DFT results

Formula; Symmetry; Case; Functional; Remark; Result
CrNbS4; P-6m2; Co substituting for Cr, 1 in 4; rVV10; doubtful: the cells may be in different spin or electronic states, so their differences needn't come from the stated change; "D(E) averaged from about 0.4 eV below to about 0.4 eV above E_F 0.616 states/eV per atom; spin polarization near E_F 17.40 %; total spin moment m_s of the cell 3.363 μ_B; largest local spin magnetic moment μ_spin 1.087 μ_B"
HfTiN; Cmmm; Nb substitutional on Hf, 1-in-8 replacement; GGA-PBEsol; -; D(E) averaged from about 0.4 eV below to about 0.4 eV above E_F 0.473 states/eV per atom